Calculated properties

Compound; Space group; System; Method; Remark; Result
α-quartz SiO2; -; Si-site vacancy, net spin 1 μB at charge -3 and 0 μB at charge -4, in a metastable form at charge -4; HISS; "an unsure charge correction; one vibration describes it poorly; the carrier changes its orbital on the way; from an extrapolated curve; such barriers missed their lab check, and real ones can be far lower"; "Marcus electron-capture barrier, q = -3 0.07 eV; Marcus activation energy for hole capture by the defect in charge state -4 1.30 eV"
polar orthorhombic HfO2; Pca21; interstitial H atom, net spin 1 μB at charge 0 and 0 μB at charge -1, in a metastable form at charge 0; r2SCAN meta-GGA; "one charge is never the lowest (negative U); such barriers missed their lab check, and real ones can be far lower"; "Marcus electron-capture barrier, q = 0 0.16 eV; Marcus activation energy for hole capture by the defect in charge state -1 0.00 eV"
β-Si3N4; P63/m; P on Si's site, net spin 1 μB at charge 0 and 0 μB at charge -1, in a metastable form at charge 0; DD-r²SCAN; "one charge is never the lowest (negative U); it has rearranged away from the named sites; one vibration describes it poorly; such barriers missed their lab check, and real ones can be far lower"; Marcus activation energy for hole capture by the defect in charge state -1 0.16 eV
4H-SiC; P63mc; Co on Si's site, on the hexagonal site of Si, net spin 0 μB at charge +1 and 1 μB at charge 0; HSE06 hybrid DFT; "a lower electronic state was found; such barriers missed their lab check, and real ones can be far lower"; "Marcus electron-capture barrier, q = +1 2.02 eV; Eb,p (classical, CC diagram, q = 0 before capture) 0.08 eV; Marcus activation energy for hole capture by the defect in charge state 0 0.09 eV"
diamond cubic Si; Fd-3m; Rh on Si's site, net spin 0 μB at charge +1 and 1 μB at charge 0; HISS; such barriers missed their lab check, and real ones can be far lower; "Marcus electron-capture barrier, q = +1 0.37 eV; Eb,p (classical, CC diagram, q = 0 before capture) 0.47 eV; Marcus activation energy for hole capture by the defect in charge state 0 0.32 eV"
GaN; -; Si incorporated on the N sublattice, net spin 0 μB at charge +5 and 1 μB at charge +4; r2SCAN meta-GGA; "it has rearranged away from the named sites; one charge is never the lowest (negative U); the same atoms are lower as another defect; an unsure charge correction; the carrier changes its orbital on the way; such barriers missed their lab check, and real ones can be far lower"; "Marcus electron-capture barrier, q = +5 0.64 eV; Eb,p (classical, CC diagram, q = +4 before capture) 0.17 eV; Marcus activation energy for hole capture by the defect in charge state +4 0.16 eV"
beta-Ga2O3; -; interstitial N atom, net spin 1 μB at charge +4 and 0 μB at charge +3; HSE06 hybrid DFT; "the same atoms are lower as another defect; from an extrapolated curve; such barriers missed their lab check, and real ones can be far lower"; Marcus electron-capture barrier, q = +4 0.47 eV